Simulation summary

When trigonal Li2PuF6 (P-31m, trigonal) is calculated with r2SCAN meta-GGA, the absolute local spin moment on Pu including SOC is 3.36 μ_B and the total spin magnetic moment with spin-orbit coupling is 3.84 μB per formula unit.
We ran r2SCAN meta-GGA on rhombohedral NiPt2Ag (R-3m, rhombohedral) and found that its absolute local spin moment on Ni including SOC is 1.09 μ_B, its absolute local spin moment on Pt including SOC is 0.17 μ_B and its total spin magnetic moment with spin-orbit coupling is 1.34 μB per formula unit.
We ran r2SCAN meta-GGA on monoclinic Li4CuTaO6 (C2, monoclinic) and found that its absolute local spin moment on Cu including SOC is 0.99 μ_B and its absolute local spin moment on O including SOC is 0.16 μ_B.
When trigonal FrMnAtO6 (P312, trigonal) is calculated with r2SCAN+U, the absolute local spin moment on Mn including SOC is 2.58 μ_B.